r²SCAN run on amorphous ternary oxide containing gallium and zinc in a mole ratio of 1 to 5, Zn atom (bonded to 4 O; 3.46 Å from the defect) at interstitial H (charge -1; as a hydroxyl; nearest metals Ga at 2.4 Å, Zn at 2.6 Å, Zn at 2.7 Å, Zn at 2.8 Å and Zn at 2.8 Å) (remark: such values missed their lab check; a learned potential made the glass; metals trap two of the electrons, and in HSE06 such forms are almost never as stable as charge +1; includes a lasting rearrangement of the glass) finished: quadrupole coupling C_Q of ⁶⁷Zn = -17.6 MHz, field-gradient asymmetry η = 0.10